First-principles data

Calculations on Rb3NaSn in No. 166 with r2SCAN yield an E_form of -0.07 eV per atom.
Calculations on Fe11CoPt4 in P-4m2 with r2SCAN yield an E_form of -0.19 eV per atom.
With r2SCAN+rVV10, we obtain for NbI3 in No. 9 an E_form of -0.58 eV per atom.
With r2SCAN, we obtain for GdTaPt6 in No. 225 an E_form of -0.85 eV per atom.
With r2SCAN+D4, we obtain for IrTeBr in No. 186 an E_form of -0.31 eV per atom.
Calculations on K2NaSb in No. 194 with PBE yield an E_form of -0.45 eV per atom.
With r2SCAN+rVV10, we obtain for LiGaTe2 in No. 33 an E_form of -0.71 eV per atom.
With r2SCAN, we obtain for CuAl in No. 123 an E_form of -0.17 eV per atom. In the lab, CuAl (C2/m) shows a formation enthalpy of -9.8 kcal/mol (298 K).
With r2SCAN, we obtain for Zr2CS MAX phase an E_form of -1.55 eV per atom.
With PBE, we obtain for MgB2C2 in No. 164 an E_form of 0.04 eV per atom.
With r2SCAN+rVV10, we obtain for KLiSe in No. 129 an E_form of -1.42 eV per atom.
Calculations on Fe4BeP in P-3m1 with r2SCAN yield an E_form of -0.04 eV per atom.